Calculated properties

NbPtS3Se (Pm, #6) was studied in r2SCAN+D3(BJ), where its cell length a equals 5.693 angstrom, its cell length b equals 3.475 angstrom and its lattice constant c equals 5.917 angstrom.